Relaxed structures from a DFT study of a Si dangling bond (backed by two O and one Si) near the interface of SiO2 on Si(110)

They can include metastable forms and reference structures, such as a clean host or a free molecule. Learned potentials proposed many of the starting structures, and made any amorphous part.

A reaction's end (H7O73SSi152, net moment 1 μB), relaxed in r2SCAN:
233
Lattice="10.8886 0 0 0 11.5491 0 -0.1241 0.8352 31.0585" pbc="T T T"
Si 1.491 0.29 0.627
Si 7.91 2.129 0.647
Si 1.492 4.065 0.565
Si 1.418 7.867 0.645
Si 2.838 6.007 0.706
Si 7.934 6.054 0.674
Si 2.709 9.839 0.702
Si 6.6 0.187 0.846
Si 2.887 2.178 0.79
Si 8.047 9.909 0.823
Si 6.655 4.102 0.867
Si 6.664 8.013 0.86
Si 9.489 2.17 2.444
Si -0.001 0.269 2.498
Si 0.006 4.088 2.453
Si 9.506 6.017 2.464
Si 10.871 7.934 2.535
Si 9.526 9.881 2.628
Si 4.053 6.02 2.712
Si 3.976 9.858 2.693
Si 5.328 0.223 2.775
Si 4.039 2.182 2.803
Si 5.38 4.095 2.794
Si 5.368 7.973 2.781
Si 1.286 0.258 4.508
Si 8.174 2.172 4.456
Si 1.281 4.106 4.48
Si 8.178 6.023 4.468
Si 1.289 7.943 4.519
Si 6.811 0.247 4.579
Si 2.625 2.183 4.628
Si 6.829 4.1 4.599
Si 2.644 6.024 4.57
Si 6.82 7.951 4.601
Si 2.626 9.874 4.582
Si 8.174 9.876 4.565
Si 9.502 2.182 6.416
Si 10.848 4.112 6.428
Si 9.498 6.038 6.429
Si 5.425 0.262 6.481
Si 10.855 0.259 6.457
Si 4.061 2.192 6.492
Si 5.434 4.111 6.492
Si 4.062 6.032 6.461
Si 5.426 7.957 6.497
Si 10.855 7.953 6.463
Si 4.058 9.886 6.467
Si 9.51 9.883 6.49
Si 8.147 2.195 8.35
Si 1.35 4.124 8.344
Si 1.358 0.272 8.368
Si 6.788 0.272 8.392
Si 2.71 2.199 8.405
Si 6.792 4.122 8.402
Si 2.716 6.044 8.385
Si 8.143 6.049 8.362
Si 1.36 7.97 8.371
Si 6.785 7.974 8.417
Si 2.719 9.895 8.403
Si 8.145 9.895 8.401
Si 0.004 0.281 10.296
Si 5.44 0.284 10.313
Si 4.084 2.211 10.315
Si 9.533 2.208 10.259
Si -0.006 4.137 10.267
Si 5.441 4.132 10.321
Si 4.093 6.064 10.298
Si 9.53 6.068 10.269
Si 0.008 7.985 10.3
Si 5.446 7.987 10.349
Si 4.089 9.909 10.324
Si 9.54 9.908 10.295
Si 2.722 2.226 12.226
Si 8.181 2.221 12.185
Si 1.378 4.165 12.176
Si 6.827 4.154 12.219
Si 2.744 6.079 12.214
Si 8.182 6.082 12.201
Si 1.385 8.005 12.217
Si 8.193 9.922 12.22
Si 1.377 11.844 12.22
Si 6.829 11.842 12.209
Si 6.823 8.014 12.267
Si 2.743 9.924 12.258
Si 4.128 2.231 14.11
Si 9.594 2.247 14.064
Si 0.034 4.176 14.095
Si 5.469 4.16 14.139
Si 4.141 6.114 14.112
Si 9.559 6.107 14.105
Si 0.031 8.02 14.143
Si 9.56 9.937 14.14
Si 5.476 11.87 14.129
Si 5.468 8.04 14.21
Si 4.097 9.956 14.21
Si 0.034 11.861 14.152
Si 1.521 4.161 15.919
Si 8.308 2.271 15.999
Si 6.869 4.156 16.029
Si 2.774 6.119 16.008
Si 8.15 6.117 15.988
Si 8.142 9.952 16.018
Si 6.9 11.933 15.994
Si 2.838 2.225 16.057
Si 1.385 8.039 16.084
Si 1.379 11.913 16.092
Si 6.764 8.044 16.197
Si 2.741 9.976 16.169
Si 0.24 4.217 17.816
Si 9.58 5.975 17.809
Si 9.694 2.38 17.923
Si 4.095 6.043 17.931
Si 10.729 8.034 17.893
Si 9.456 10.038 17.926
Si 5.598 11.904 17.916
Si 4.216 2.258 17.979
Si 5.542 4.189 17.971
Si 0.019 11.867 18.035
Si 4.138 10.118 18.094
Si 5.324 8.011 18.158
O 8.667 2.839 19.142
H 3.349 2.24 19.197
O 8.708 5.602 19.18
O 1.078 4.322 19.26
O 3.188 5.939 19.318
O 8.546 10.081 19.329
O 6.503 11.773 19.303
O 6.45 4.239 19.365
O 0.931 11.57 19.392
O 3.439 10.707 19.508
O 6.057 7.69 19.636
Si 8.026 4.217 19.707
Si 0.738 8.014 20.006
Si 1.978 5.308 20.161
Si 7.448 10.868 20.23
Si 2.024 10.782 20.281
O 1.704 9.194 20.5
O 1.093 6.589 20.678
H 9.087 7.788 21.115
Si 6.039 8.236 21.147
O 6.679 9.724 21.096
O 8.31 4.188 21.278
O 8.127 11.867 21.309
S 9.98 8.765 21.37
O 2.488 4.532 21.466
O 1.951 11.445 21.749
O 4.561 8.335 21.812
O 6.862 7.232 22.16
O 4.935 3.976 22.349
O 3.077 2.1 22.357
H 10.519 8.121 22.428
Si 3.341 3.688 22.519
O 6.587 1.997 22.742
Si 7.697 0.83 22.782
Si 8.701 4.608 22.762
Si 2.066 0.987 22.944
O 9.069 6.197 22.893
O 9.96 3.757 23.28
O 0.682 1.697 23.401
Si 6.056 3.382 23.37
Si 7.911 7.227 23.417
Si 4.348 8.392 23.421
O 9.009 1.308 23.564
O 7.338 4.342 23.609
O 8.281 8.806 23.608
O 7.012 11.172 23.576
O 3.08 9.297 23.791
Si 10.199 2.308 23.978
O 2.912 4.045 24.047
O 4.051 6.895 23.987
O 5.698 8.999 24.102
Si 7.124 9.749 24.282
O 2.643 11.787 24.262
O 0.721 10.051 24.695
O 5.308 3.225 24.807
Si 2.322 10.295 24.82
O 7.651 6.756 24.948
Si 3.874 3.781 25.338
H 0.235 9.702 25.445
Si 3.549 6.684 25.524
O 10.121 2.515 25.587
O 1.938 6.884 25.625
O 7.497 9.993 25.829
O 10.204 7.093 25.88
O 9.008 4.827 26.143
O 4.001 5.226 26.065
Si 8.734 6.416 26.125
O 3.233 2.674 26.3
O 2.825 10.048 26.339
H 6.495 0.735 26.372
O 4.281 7.846 26.362
Si 0.726 7.002 26.69
Si 9.435 3.395 26.769
Si 6.669 10.925 26.886
Si 3.997 9.244 27.127
O 5.249 10.23 27.108
O 8.107 2.739 27.428
O 8.127 7.017 27.484
O 1.344 1.303 27.572
O 0.911 8.335 27.577
Si 2.62 2.279 27.734
O 0.797 5.777 27.714
O 10.451 3.566 28.015
O 7.441 10.935 28.299
O 9.846 12.029 28.357
O 2.15 3.643 28.476
O 9.638 9.436 28.502
O 3.705 1.476 28.627
Si 0.759 4.457 28.629
O 7.358 4.912 28.701
O 3.758 8.798 28.663
Si 7.423 3.313 28.789
Si 7.378 6.509 28.821
Si 0.318 9.167 28.826
Si 0.526 12.113 28.755
O 5.896 2.81 28.856
O 5.864 7.093 28.862
O 1.086 10.594 28.883
Si 8.907 10.825 28.92
Si 4.77 2.038 29.709
Si 4.716 7.927 29.657
O 8.276 2.875 30.104
O 8.257 6.944 30.116
O 0.675 1.312 30.179
O 0.53 4.835 30.179
O 0.486 8.46 30.262
O 3.749 6.913 30.463
O 8.861 10.884 30.524
O 5.49 0.87 30.56
O 5.484 8.949 30.641
H 3.519 10.686 30.611
O 3.97 3.025 30.706
H 5.59 4.997 30.778

A reaction's end (H7O73SSi152, net moment 1 μB), relaxed in r2SCAN:
233
Lattice="10.8886 0 0 0 11.5491 0 -0.1241 0.8352 31.0585" pbc="T T T"
Si 1.504 4.081 0.538
Si 1.495 0.304 0.605
Si 7.922 2.147 0.622
Si 7.949 6.073 0.634
Si 1.422 7.885 0.648
Si 2.847 6.025 0.688
Si 2.716 9.855 0.686
Si 6.618 0.202 0.835
Si 2.898 2.191 0.762
Si 6.669 4.121 0.842
Si 6.673 8.027 0.835
Si 8.059 9.921 0.807
Si 9.5 2.191 2.425
Si 0.019 4.109 2.432
Si 9.515 6.037 2.438
Si 0.011 0.29 2.484
Si -0.005 7.952 2.538
Si 9.539 9.9 2.615
Si 4.063 6.039 2.697
Si 3.988 9.878 2.676
Si 5.34 0.245 2.762
Si 4.049 2.203 2.78
Si 5.394 4.117 2.773
Si 5.379 7.991 2.761
Si 8.185 2.194 4.439
Si 8.19 6.043 4.445
Si 1.297 0.28 4.493
Si 1.289 4.127 4.464
Si 1.302 7.964 4.518
Si 8.183 9.898 4.548
Si 6.82 0.269 4.567
Si 2.637 2.206 4.607
Si 6.838 4.121 4.583
Si 2.656 6.043 4.556
Si 6.829 7.97 4.583
Si 2.64 9.896 4.567
Si -0.026 0.279 6.441
Si 9.507 2.2 6.403
Si 10.856 4.131 6.413
Si 9.504 6.056 6.412
Si 5.433 0.281 6.469
Si 4.066 2.208 6.476
Si 5.442 4.128 6.477
Si 4.067 6.047 6.452
Si -0.025 7.973 6.458
Si 5.433 7.974 6.479
Si 4.065 9.903 6.456
Si 9.516 9.901 6.475
Si 8.151 2.208 8.339
Si 1.35 4.135 8.337
Si 8.147 6.062 8.345
Si 1.359 0.283 8.359
Si 6.789 0.283 8.389
Si 2.714 2.212 8.389
Si 6.794 4.133 8.394
Si 2.719 6.056 8.377
Si 1.361 7.98 8.372
Si 6.785 7.983 8.406
Si 2.721 9.907 8.392
Si 8.147 9.906 8.383
Si -0.002 0.285 10.285
Si 5.436 0.289 10.311
Si 4.077 2.215 10.305
Si 9.525 2.212 10.258
Si -0.008 4.144 10.262
Si 5.439 4.14 10.314
Si 4.083 6.066 10.301
Si 9.523 6.071 10.261
Si 0.007 7.989 10.301
Si 5.439 7.991 10.338
Si 4.078 9.912 10.327
Si 9.53 9.908 10.286
Si 2.708 2.219 12.21
Si 8.166 2.216 12.184
Si 6.812 4.149 12.223
Si 1.365 4.158 12.181
Si 2.733 6.075 12.221
Si 8.168 6.078 12.188
Si 1.369 7.996 12.239
Si 8.178 9.914 12.206
Si 1.362 11.834 12.214
Si 6.813 11.831 12.217
Si 6.804 8.003 12.266
Si 2.732 9.919 12.265
Si 4.106 2.208 14.095
Si 9.569 2.227 14.069
Si 5.444 4.139 14.141
Si 0.007 4.16 14.095
Si 4.106 6.093 14.14
Si 9.531 6.09 14.1
Si 9.536 9.912 14.123
Si 0.009 11.838 14.139
Si 5.456 11.848 14.141
Si 0.016 8.001 14.171
Si 5.449 8.015 14.215
Si 4.071 9.927 14.225
Si 1.482 4.133 15.927
Si 2.79 2.198 16.017
Si 8.286 2.244 16.007
Si 6.832 4.123 16.039
Si 2.727 6.101 16.039
Si 8.114 6.085 15.969
Si 8.124 9.93 15.994
Si 6.877 11.909 16.018
Si 1.362 11.873 16.072
Si 1.303 8.003 16.156
Si 6.743 8.018 16.204
Si 2.7 9.924 16.185
Si 0.22 4.164 17.84
Si 9.527 5.87 17.792
Si 4.139 2.232 17.941
Si 9.681 2.317 17.94
Si 9.41 10.074 17.913
Si 5.545 11.908 17.933
Si 5.487 4.142 17.98
Si 4.06 6.021 17.971
Si 0.031 11.836 18.024
Si 10.536 7.99 18.08
Si 4.121 10.091 18.108
Si 5.308 7.984 18.176
H 9.036 7.85 18.642
H 3.261 2.211 19.149
O 8.616 5.436 19.098
O 8.628 2.706 19.154
O 8.405 10.28 19.195
O 1.049 4.318 19.268
O 3.146 5.924 19.339
O 6.386 4.085 19.372
O 0.953 11.531 19.353
O 6.354 11.87 19.372
O 3.448 10.703 19.509
O 6.071 7.675 19.623
Si 7.967 4.083 19.71
Si 1.925 5.318 20.197
Si 0.545 8.027 20.228
Si 7.371 10.948 20.227
Si 2.008 10.696 20.26
O 1.759 9.096 20.351
O 1.038 6.561 20.735
O 6.631 9.761 21.047
Si 6.086 8.242 21.134
O 8.268 4.111 21.271
O 8.064 11.914 21.319
S 9.919 8.858 21.433
O 2.458 4.496 21.467
O 1.929 11.368 21.726
O 4.603 8.289 21.806
O 6.938 7.275 22.136
O 3.029 2.058 22.343
O 4.897 3.945 22.358
Si 3.304 3.645 22.519
H 10.73 9.03 22.497
Si 8.686 4.581 22.741
Si 7.651 0.817 22.814
O 6.55 1.989 22.788
O 9.123 6.142 22.841
Si 2.027 0.924 22.912
O 9.926 3.693 23.253
Si 8.054 7.273 23.326
O 0.638 1.626 23.369
Si 6.035 3.39 23.384
Si 4.375 8.351 23.408
O 8.963 1.26 23.62
O 7.32 4.346 23.597
O 6.95 11.153 23.584
O 8.316 8.855 23.652
O 3.088 9.24 23.771
Si 10.173 2.259 23.966
O 4.074 6.859 23.993
O 2.882 4 24.052
O 5.699 8.968 24.12
O 2.606 11.735 24.239
Si 7.113 9.736 24.299
O 0.696 10.042 24.641
O 5.299 3.25 24.83
Si 2.301 10.235 24.777
O 7.75 6.77 24.865
H 0.223 9.329 25.076
Si 3.851 3.773 25.341
Si 3.565 6.682 25.527
O 10.14 2.505 25.578
O 1.96 6.937 25.633
O 7.468 10.005 25.85
O 10.243 7.128 25.894
O 9.063 4.843 26.134
O 3.954 5.214 26.083
Si 8.768 6.431 26.076
O 3.23 2.657 26.311
O 2.794 9.989 26.306
H 6.49 0.762 26.403
O 4.318 7.83 26.373
Si 9.458 3.398 26.745
Si 0.756 6.999 26.706
Si 6.643 10.942 26.892
Si 3.991 9.238 27.103
O 5.207 10.271 27.102
O 8.115 2.76 27.403
O 8.12 7.011 27.435
O 1.35 1.278 27.577
Si 2.623 2.253 27.738
O 0.84 5.727 27.67
O 0.934 8.285 27.658
O 10.458 3.545 28.014
O 7.416 10.926 28.313
O 9.834 12.022 28.345
O 2.155 3.604 28.508
O 9.625 9.424 28.499
O 3.713 1.456 28.635
Si 0.77 4.434 28.615
O 7.353 4.922 28.7
O 3.758 8.806 28.651
Si 0.512 12.102 28.748
O 5.911 2.805 28.842
Si 7.433 3.324 28.763
Si 7.388 6.521 28.78
Si 0.3 9.159 28.845
O 5.878 7.111 28.853
O 1.069 10.586 28.909
Si 8.895 10.817 28.903
Si 4.724 7.944 29.636
Si 4.785 2.036 29.696
O 8.286 2.888 30.085
O 8.271 6.959 30.081
O 0.654 1.312 30.174
O 0.536 4.852 30.16
O 0.441 8.48 30.303
O 3.765 6.929 30.457
O 8.869 10.889 30.513
O 5.504 0.875 30.559
O 5.486 8.969 30.628
H 3.529 10.696 30.6
O 3.995 3.03 30.699
H 5.591 5.013 30.766

A reaction's end (H7O73SSi152, net moment 1 μB), relaxed in r2SCAN:
233
Lattice="10.8886 0 0 0 11.5491 0 -0.1241 0.8352 31.0585" pbc="T T T"
Si 1.491 0.292 0.63
Si 7.91 2.131 0.65
Si 1.492 4.067 0.568
Si 1.418 7.869 0.647
Si 2.838 6.009 0.708
Si 7.934 6.056 0.677
Si 2.709 9.84 0.705
Si 6.6 0.189 0.848
Si 2.887 2.18 0.792
Si 8.047 9.911 0.826
Si 6.655 4.104 0.869
Si 6.664 8.015 0.862
Si 9.489 2.172 2.446
Si -0.001 0.271 2.502
Si 0.007 4.09 2.456
Si 9.506 6.019 2.466
Si 10.871 7.936 2.537
Si 9.526 9.883 2.631
Si 4.053 6.022 2.715
Si 3.976 9.86 2.696
Si 5.328 0.225 2.778
Si 4.039 2.184 2.805
Si 5.38 4.098 2.797
Si 5.367 7.975 2.784
Si 1.287 0.261 4.511
Si 8.174 2.175 4.459
Si 1.281 4.109 4.483
Si 8.179 6.025 4.471
Si 1.289 7.946 4.521
Si 6.811 0.25 4.582
Si 2.626 2.186 4.631
Si 6.829 4.103 4.602
Si 2.644 6.027 4.572
Si 6.82 7.953 4.604
Si 2.627 9.877 4.585
Si 8.174 9.879 4.568
Si 9.503 2.186 6.418
Si 10.849 4.116 6.431
Si 9.499 6.041 6.431
Si 5.425 0.265 6.484
Si 10.855 0.263 6.46
Si 4.062 2.195 6.495
Si 5.434 4.114 6.495
Si 4.062 6.036 6.463
Si 5.426 7.96 6.5
Si 10.856 7.956 6.466
Si 4.059 9.89 6.47
Si 9.511 9.887 6.493
Si 1.351 4.128 8.347
Si 1.359 0.276 8.371
Si 6.789 0.276 8.395
Si 2.711 2.202 8.409
Si 8.148 2.199 8.352
Si 6.793 4.126 8.405
Si 2.717 6.047 8.388
Si 8.144 6.053 8.364
Si 1.361 7.974 8.374
Si 6.786 7.978 8.42
Si 2.719 9.899 8.406
Si 8.146 9.899 8.404
Si 0.005 0.285 10.299
Si 5.441 0.288 10.316
Si 4.085 2.215 10.318
Si 9.534 2.212 10.262
Si -0.005 4.141 10.27
Si 5.441 4.137 10.324
Si 4.094 6.068 10.301
Si 9.531 6.072 10.272
Si 0.009 7.989 10.304
Si 4.09 9.914 10.327
Si 9.54 9.912 10.298
Si 5.447 7.991 10.352
Si 2.723 2.23 12.229
Si 8.182 2.225 12.188
Si 1.379 4.169 12.18
Si 6.828 4.158 12.222
Si 2.745 6.083 12.217
Si 8.182 6.086 12.204
Si 1.386 8.009 12.221
Si 8.194 9.925 12.223
Si 1.378 11.848 12.223
Si 6.83 11.846 12.211
Si 6.824 8.018 12.27
Si 2.744 9.928 12.262
Si 4.129 2.235 14.113
Si 9.595 2.25 14.067
Si 0.035 4.18 14.098
Si 5.47 4.163 14.142
Si 4.142 6.118 14.115
Si 9.56 6.111 14.108
Si 0.031 8.024 14.147
Si 9.561 9.94 14.143
Si 5.478 11.873 14.131
Si 5.469 8.043 14.213
Si 4.098 9.96 14.213
Si 0.035 11.865 14.155
Si 1.522 4.163 15.922
Si 8.309 2.273 16.002
Si 6.87 4.158 16.032
Si 2.775 6.121 16.011
Si 8.151 6.119 15.991
Si 8.143 9.954 16.021
Si 6.901 11.936 15.997
Si 2.839 2.227 16.06
Si 1.386 8.042 16.088
Si 1.38 11.915 16.094
Si 6.765 8.046 16.2
Si 2.742 9.979 16.172
Si 0.241 4.219 17.819
Si 9.581 5.976 17.812
Si 9.695 2.381 17.926
Si 4.097 6.044 17.934
Si 10.728 8.035 17.897
Si 9.457 10.039 17.929
Si 5.6 11.907 17.919
Si 4.217 2.259 17.981
Si 5.543 4.19 17.974
Si 0.02 11.868 18.038
Si 4.14 10.12 18.096
Si 5.325 8.012 18.16
O 8.667 2.84 19.145
H 3.349 2.24 19.199
O 8.708 5.603 19.182
O 1.078 4.323 19.263
O 3.189 5.94 19.32
O 8.547 10.082 19.333
O 6.504 11.775 19.306
O 6.45 4.24 19.368
O 0.934 11.572 19.394
O 3.441 10.709 19.511
O 6.057 7.69 19.639
Si 8.026 4.218 19.71
Si 0.74 8.015 20.01
Si 1.979 5.309 20.164
Si 7.449 10.869 20.233
Si 2.026 10.784 20.283
O 1.707 9.195 20.501
O 1.094 6.59 20.681
H 9.091 7.791 21.125
Si 6.04 8.237 21.15
O 6.68 9.725 21.099
O 8.31 4.189 21.281
O 8.128 11.868 21.312
S 9.985 8.769 21.377
O 2.489 4.534 21.469
O 4.562 8.337 21.815
O 1.952 11.445 21.751
O 6.863 7.232 22.163
O 3.077 2.101 22.36
O 4.935 3.976 22.352
H 10.524 8.128 22.437
Si 3.342 3.689 22.522
O 6.589 1.999 22.745
Si 7.698 0.831 22.785
Si 8.701 4.609 22.764
Si 2.066 0.987 22.947
O 9.07 6.199 22.896
O 9.96 3.757 23.282
O 0.682 1.697 23.404
Si 6.056 3.383 23.373
Si 7.911 7.228 23.419
Si 4.349 8.393 23.424
O 9.009 1.308 23.57
O 7.338 4.343 23.611
O 8.281 8.807 23.611
O 7.011 11.173 23.578
O 3.08 9.296 23.795
Si 10.199 2.308 23.981
O 2.912 4.045 24.05
O 4.053 6.895 23.989
O 5.698 9 24.105
Si 7.124 9.75 24.285
O 2.643 11.787 24.264
O 0.721 10.047 24.695
O 5.308 3.225 24.81
Si 2.321 10.295 24.822
O 7.651 6.757 24.951
Si 3.875 3.782 25.341
Si 3.55 6.684 25.526
H 0.231 9.716 25.451
O 10.122 2.516 25.59
O 1.938 6.885 25.627
O 7.498 9.995 25.831
O 10.204 7.094 25.882
O 9.008 4.828 26.145
O 4.002 5.227 26.068
Si 8.734 6.417 26.128
O 3.233 2.675 26.303
O 2.823 10.049 26.342
H 6.496 0.736 26.375
O 4.28 7.846 26.364
Si 0.726 7.004 26.691
Si 9.436 3.396 26.771
Si 6.669 10.927 26.888
Si 3.997 9.245 27.128
O 5.249 10.231 27.107
O 8.107 2.74 27.431
O 8.128 7.018 27.487
O 1.344 1.304 27.576
O 0.912 8.335 27.58
Si 2.619 2.28 27.737
O 0.797 5.778 27.715
O 10.451 3.567 28.018
O 7.44 10.934 28.302
O 9.846 12.03 28.361
O 2.15 3.645 28.479
O 9.638 9.437 28.503
O 3.705 1.477 28.63
Si 0.759 4.459 28.631
O 7.358 4.913 28.704
O 3.758 8.8 28.665
Si 7.423 3.314 28.792
Si 7.378 6.511 28.823
Si 0.318 9.168 28.829
Si 0.526 12.114 28.758
O 5.897 2.812 28.858
O 5.864 7.095 28.864
O 1.086 10.596 28.886
Si 8.907 10.825 28.923
Si 4.77 2.04 29.712
Si 4.716 7.929 29.659
O 8.276 2.877 30.107
O 8.257 6.945 30.119
O 0.674 1.313 30.182
O 0.53 4.838 30.181
O 0.486 8.462 30.264
O 3.748 6.915 30.465
O 8.861 10.884 30.527
O 5.49 0.872 30.562
O 5.483 8.951 30.643
H 3.52 10.688 30.615
O 3.97 3.027 30.709
H 5.59 4.999 30.781

A reaction's end (H7O73SSi152, net moment 1 μB), relaxed in r2SCAN:
233
Lattice="10.8886 0 0 0 11.5491 0 -0.1241 0.8352 31.0585" pbc="T T T"
Si 1.506 4.083 0.547
Si 1.51 0.307 0.618
Si 7.929 2.145 0.644
Si 2.852 6.024 0.706
Si 7.955 6.076 0.658
Si 1.434 7.889 0.652
Si 2.728 9.858 0.698
Si 6.622 0.203 0.849
Si 2.904 2.198 0.779
Si 6.679 8.031 0.848
Si 8.067 9.924 0.815
Si 6.678 4.122 0.861
Si 9.509 2.191 2.442
Si 0.025 4.11 2.444
Si 0.019 0.29 2.495
Si 9.525 6.04 2.456
Si 0.004 7.956 2.544
Si 9.545 9.902 2.625
Si 4.071 6.042 2.713
Si 3.995 9.881 2.69
Si 5.346 0.247 2.776
Si 4.057 2.207 2.796
Si 5.402 4.119 2.789
Si 5.387 7.994 2.775
Si 1.305 0.281 4.505
Si 8.193 2.195 4.454
Si 1.298 4.129 4.475
Si 8.199 6.046 4.461
Si 1.309 7.966 4.525
Si 6.828 0.271 4.58
Si 2.644 2.208 4.622
Si 6.847 4.123 4.597
Si 2.663 6.046 4.57
Si 6.838 7.973 4.596
Si 2.647 9.898 4.58
Si 8.192 9.9 4.56
Si 9.517 2.202 6.416
Si -0.024 4.133 6.424
Si 9.513 6.058 6.427
Si -0.017 0.281 6.454
Si 5.441 0.283 6.481
Si 4.075 2.21 6.49
Si 5.45 4.129 6.489
Si 4.076 6.049 6.463
Si -0.017 7.975 6.466
Si 5.442 7.976 6.491
Si 4.073 9.904 6.467
Si 9.524 9.904 6.487
Si 1.359 4.136 8.347
Si 1.368 0.285 8.372
Si 6.798 0.286 8.4
Si 2.724 2.214 8.404
Si 8.16 2.209 8.351
Si 6.803 4.134 8.405
Si 2.728 6.057 8.386
Si 8.156 6.064 8.359
Si 1.37 7.982 8.378
Si 6.795 7.985 8.417
Si 2.73 9.909 8.402
Si 8.156 9.909 8.395
Si 0.009 0.287 10.299
Si 5.445 0.291 10.321
Si 4.086 2.216 10.321
Si 9.534 2.212 10.269
Si 0.001 4.145 10.27
Si 5.449 4.14 10.324
Si 4.094 6.066 10.308
Si 9.531 6.072 10.276
Si 0.015 7.99 10.306
Si 5.45 7.993 10.349
Si 4.089 9.914 10.335
Si 9.54 9.911 10.298
Si 2.718 2.22 12.228
Si 8.177 2.216 12.196
Si 6.823 4.148 12.233
Si 1.372 4.157 12.188
Si 2.741 6.074 12.224
Si 8.179 6.079 12.206
Si 1.38 7.997 12.237
Si 8.19 9.917 12.219
Si 1.372 11.835 12.23
Si 6.822 11.833 12.228
Si 6.817 8.006 12.276
Si 2.742 9.921 12.27
Si 4.113 2.209 14.119
Si 9.578 2.223 14.083
Si 5.456 4.14 14.15
Si 0.016 4.159 14.102
Si 4.122 6.094 14.135
Si 9.541 6.093 14.12
Si 9.547 9.913 14.137
Si 0.028 8.003 14.165
Si 5.459 8.017 14.221
Si 4.083 9.93 14.227
Si 0.023 11.839 14.158
Si 5.466 11.849 14.152
Si 1.492 4.138 15.929
Si 2.803 2.2 16.049
Si 8.289 2.236 16.018
Si 6.853 4.123 16.041
Si 2.747 6.097 16.028
Si 8.134 6.087 16.004
Si 8.133 9.922 16.011
Si 6.882 11.898 16.032
Si 1.338 8.005 16.134
Si 1.366 11.876 16.105
Si 6.748 8.015 16.21
Si 2.718 9.932 16.185
Si 0.217 4.194 17.832
Si 9.559 5.956 17.836
Si 9.682 2.342 17.945
Si 9.431 10.005 17.929
Si 4.169 2.235 17.971
Si 5.518 4.151 17.979
Si 4.082 6.014 17.952
Si 10.716 8.002 17.982
Si 0.005 11.827 18.05
Si 5.554 11.892 17.952
Si 4.113 10.082 18.124
Si 5.315 7.98 18.189
H 3.298 2.218 19.183
O 8.649 2.785 19.158
O 1.082 4.279 19.249
O 8.657 5.534 19.16
O 8.432 10.192 19.227
O 3.183 5.892 19.327
O 6.419 4.161 19.368
O 0.906 11.536 19.406
O 6.393 11.83 19.375
O 3.398 10.663 19.517
O 6.061 7.658 19.643
Si 7.996 4.161 19.727
Si 1.966 5.271 20.175
Si 0.618 7.975 20.156
Si 7.388 10.893 20.234
Si 1.985 10.728 20.309
O 1.651 9.156 20.508
O 1.074 6.52 20.696
O 6.636 9.73 21.072
Si 6.066 8.216 21.16
O 8.274 4.149 21.292
S 9.798 8.441 21.325
H 10.015 9.765 21.327
O 8.115 11.849 21.321
O 2.491 4.469 21.455
O 4.577 8.301 21.811
O 1.939 11.421 21.761
O 6.886 7.236 22.18
O 3.088 2.064 22.378
O 4.936 3.956 22.358
Si 3.346 3.654 22.529
O 6.597 1.994 22.744
Si 7.689 0.813 22.802
Si 8.695 4.584 22.772
O 9.096 6.15 22.89
Si 2.074 0.953 22.968
H 0.064 8.33 23.072
O 9.95 3.706 23.26
O 0.689 1.666 23.418
Si 6.06 3.371 23.383
Si 8.004 7.263 23.375
Si 4.354 8.372 23.418
O 9.014 1.262 23.582
O 7.341 4.322 23.636
O 8.28 8.855 23.619
O 6.973 11.177 23.594
O 3.07 9.258 23.781
Si 10.199 2.274 23.981
O 4.08 6.877 24
O 2.913 4.027 24.052
O 5.678 9.008 24.116
H 0.375 9.327 24.199
Si 7.105 9.751 24.3
O 2.666 11.764 24.283
O 5.308 3.21 24.818
O 0.72 10.043 24.779
Si 2.318 10.261 24.814
O 7.718 6.787 24.914
Si 3.878 3.777 25.342
Si 3.578 6.685 25.536
O 10.127 2.51 25.589
O 1.974 6.918 25.64
O 7.466 10.002 25.85
O 10.237 7.102 25.907
O 9.027 4.837 26.146
O 4.005 5.218 26.076
Si 8.765 6.433 26.106
O 3.241 2.674 26.315
O 2.852 10.033 26.331
H 6.468 0.745 26.407
O 4.324 7.834 26.385
Si 0.759 7.021 26.699
Si 9.453 3.404 26.761
Si 6.657 10.934 26.909
Si 4.007 9.235 27.133
O 5.25 10.232 27.181
O 8.123 2.752 27.43
O 8.131 7.018 27.468
O 1.365 1.295 27.582
Si 2.635 2.274 27.744
O 0.844 5.755 27.684
O 0.958 8.297 27.658
O 10.465 3.565 28.017
O 7.451 10.952 28.316
O 9.86 12.037 28.365
O 2.163 3.626 28.509
O 9.647 9.436 28.517
O 3.723 1.476 28.643
Si 0.778 4.458 28.616
O 7.379 4.921 28.73
O 3.752 8.782 28.673
Si 7.447 3.323 28.789
Si 7.4 6.521 28.809
Si 0.326 9.169 28.842
Si 0.538 12.111 28.756
O 5.921 2.818 28.869
O 5.885 7.099 28.879
O 1.095 10.597 28.918
Si 8.922 10.83 28.915
Si 4.791 2.047 29.712
Si 4.729 7.934 29.655
O 8.299 2.882 30.11
O 8.281 6.964 30.108
O 0.684 1.322 30.183
O 0.544 4.857 30.169
O 0.466 8.489 30.303
O 3.78 6.916 30.485
O 8.881 10.901 30.527
O 5.506 0.882 30.575
O 5.49 8.965 30.643
H 3.545 10.7 30.615
O 4 3.039 30.716
H 5.602 5.012 30.784
